Computed values

PtPd4Cu3 [Pmmm, #47] / r2SCAN meta-GGA / density of states N(E) averaged over approximately EF ± 0.2 eV 0.798 states/eV per atom
La2Pt3ZnSn4 [P-4m2, #115], +3% biaxial strain in the (001) plane / r2SCAN meta-GGA / density of states N(E) averaged over approximately EF ± 0.2 eV 0.428 states/eV per atom / mean biaxial stress (tension positive) 2.505 GPa
ordered HgSnS0.5Te1.5 [Pmmm, #47] / MS2 / density of states N(E) averaged over approximately EF ± 0.2 eV 0.363 states/eV per atom
Hf2WSe3Te3 [P3m1] / r2SCAN+rVV10 / density of states N(E) averaged over approximately EF ± 0.2 eV 0.222 states/eV per atom
Bi4Sb3Se [Pm, #6], on the lattice of Bi4As3Se / PBEsol+D3(BJ) / density of states N(E) averaged over approximately EF ± 0.2 eV 0.434 states/eV per atom
Fe5CoNi [R3m, #160], +3% biaxial strain in the (10-10) plane / GGA-PBEsol (remark: doubtful: the cells may be in different spin or electronic states, so their differences needn't come from the stated change) / density of states N(E) averaged over approximately EF ± 0.2 eV 1.387 states/eV per atom / near-EF spin polarization -11.89 % / largest atomic spin magnetic moment 2.337 μ_B / E(ε) − E(0) 21.21 meV/atom / mean biaxial stress (tension positive) 6.766 GPa
Ba3RuO5 [Immm, #71] / MS-PBEl / density of states N(E) averaged over approximately EF ± 0.2 eV 0.380 states/eV per atom / near-EF spin polarization -26.60 % / largest atomic spin magnetic moment 0.808 μ_B
Ir8Cu [I4/mmm, #139] / MS-B86bl / density of states N(E) averaged over approximately EF ± 0.2 eV 1.093 states/eV per atom
SrMg2Hg2 [I4/mmm], +0.8% biaxial strain in the (100) plane / GGA-PBEsol / density of states N(E) averaged over approximately EF ± 0.2 eV 0.544 states/eV per atom
Al2Au2Sn [P3m1, #156], on the lattice of Ga2Au2Sn / LAK / density of states N(E) averaged over approximately EF ± 0.2 eV 0.409 states/eV per atom
VS2 (vanadium(IV) sulfide) [P-3m1, #164] / mTASK / density of states N(E) averaged over approximately EF ± 0.2 eV 0.683 states/eV per atom / avg. Fermi velocity vF 3.337 10⁵ m/s
ordered Cd0.4Hg0.6S0.4Te0.6 [Imm2, #44], at 4.5 GPa / DFT-LDA / density of states N(E) averaged over approximately EF ± 0.2 eV 0.354 states/eV per atom